N2Te3O [Cc, #9]; r2SCAN+D3(BJ); formation energy: 0.4 eV/atom
Sc6Au4AlIn [I4/mmm]; HSE06; formation energy: -0.7 eV/atom
CsNa4CuO2Se [P4/mmm, #123]; r2SCAN; formation energy: -1.1 eV/atom
Sn3PtS6Se2 [P3m1]; r2SCAN+D3(BJ); formation energy: -0.5 eV/atom
PtPdNi2Si2 [P4mm, #99]; r2SCAN; formation energy: -0.7 eV/atom
Ca2PtSn [P4/mmm, #123]; OFR2; formation energy: -0.8 eV/atom
nickel thioindate [C2/m, #12]; optB86b-vdW (remark: doubtful: it includes the strain energy of another functional's geometry); formation energy: -0.5 eV/atom
PbCrF6 [R-3m, #166]; WC; formation energy: -2.7 eV/atom
HfGe [P63/mmc], started as NiAs type; AM05; formation energy: -0.5 eV/atom
ZrHf2TaN4 [P2/m, #10]; OFR2 (remark: doubtful: it includes the strain energy of another functional's geometry); formation energy: -1.8 eV/atom
Zr3Ti3Sn2P [P-62m, #189]; r2SCAN+SOC; formation energy: -0.8 eV/atom
MgZrRuCu [P4mm, #99]; HSE06 (remark: doubtful: it includes the strain energy of another functional's geometry); formation energy: -0.3 eV/atom
Sr3Al [P4/mmm, #123]; r2SCAN; formation energy: -0.1 eV/atom
double perovskite Ba2ScTaO6; SCAN (remark: doubtful: it includes the strain energy of another functional's geometry); formation energy: -3.6 eV/atom
LaMgNi2Ga2 [P-3m1, #164]; HSE06; formation energy: -0.5 eV/atom
BaCaCu2P2 [P-3m1, #164]; r2SCAN; formation energy: -0.9 eV/atom
CsKRbBiF6 [R3, #146]; SevenNet-l3i5 (machine-learned potential); formation energy: -2.7 eV/atom
YAgSn2S4 [P2/m, #10]; TM; formation energy: -0.9 eV/atom
BiSb3S4Br4 [P1, #1]; HSE06+D3(BJ); formation energy: -0.7 eV/atom
ZrMoSi [P-62m, #189]; r2SCAN; formation energy: -0.7 eV/atom
LiAgAl2Se3Te [P1]; PET-MAD-S 1.6 (machine-learned potential); formation energy: -0.9 eV/atom
Ba2La4S5O3 [Cm, #8]; PBEsol; formation energy: -2.5 eV/atom
Ta4Zr3TiSi4 [C2/m, #12]; PET-OMat-S (machine-learned potential); formation energy: -0.4 eV/atom
dipotassium pentafluoroaluminate [P4/mmm, #123]; MS0; formation energy: -3.3 eV/atom